Simulation summary

| Crystal | Space group | Case | measured | Method | Remark | Result |
|---|---|---|---|---|---|---|
| W2TiMoTe8 | P-6m2 | neutral Te interstitial, 36-atom cell | - | r2SCAN-L | doubtful: the cells may differ in a second way, such as a distortion that only some of them made, so their differences needn't come from the stated change | density of states within about 0.4 eV of the Fermi level 0.246 states/eV per atom |
| CoNi | Pmmn | - | CoNi (Fm-3m): ordered moment = 1.8 μB (for Co, neutron diffraction) | r2SCAN | - | density of states within about 0.4 eV of the Fermi level 0.806 states/eV per atom; spin polarisation near the Fermi level -67.54 %; largest spin moment on one atom 1.943 μB |
| Hf₃Zr₃C₄N₂ | P3̄m1 | - | - | PBEsol | - | density of states within about 0.4 eV of the Fermi level 0.195 states/eV per atom |
| W₄AlSe₈ | F4̄3m | substitutional Br on the Se site (4-fold site), substituted fraction x = 1/16 | - | mBEEF | doubtful: the cells may differ in a second way, such as a distortion that only some of them made, so their differences needn't come from the stated change | density of states within about 0.4 eV of the Fermi level 0.421 states/eV per atom |
| Ir₁₄PtAl₃ | Pm | dopants on nearby sites | - | SG4 | - | density of states within about 0.4 eV of the Fermi level 0.871 states/eV per atom |
| Pd6SnTe2 | P31m | Se substituting for Te, 1 in 12 | - | r2SCAN | - | density of states within about 0.4 eV of the Fermi level 0.417 states/eV per atom |
| Pt₄Ni₂GeSi₂ | Pm | substitutional As on the Si site (site 2 of 2), substituted fraction x = 1/8 | - | r2SCAN | - | density of states within about 0.4 eV of the Fermi level 0.224 states/eV per atom |
| WZnAl₂ | I4̄m2 | substitutional Ta on the W site, substituted fraction x = 1/9 | - | LDA | - | density of states within about 0.4 eV of the Fermi level 0.228 states/eV per atom |
| La₂NiAgZn | P2₁/m | - | - | vdW-DF2 | - | density of states within about 0.4 eV of the Fermi level 0.832 states/eV per atom |
| Zr₃PdNiCuAl₃ | P6̄ | neutral Ni-on-Zr antisite, calculated in a cell of 27 atoms | - | rMS-RPBEl | - | density of states within about 0.4 eV of the Fermi level 0.640 states/eV per atom |
| Mg₄Pd₅Bi₄ | R3m | substitutional In on the Mg site (13-fold site), 25% In doping | - | MS-B86bl | - | density of states within about 0.4 eV of the Fermi level 0.331 states/eV per atom |
| hexagonal Co₃N | - | substitutional F on the N site, substituted fraction x = 1/6 | - | PBEsol | - | density of states within about 0.4 eV of the Fermi level 1.243 states/eV per atom; spin polarisation near the Fermi level -55.39 %; net spin moment of the cell 19.76 μB; largest spin moment on one atom 1.510 μB |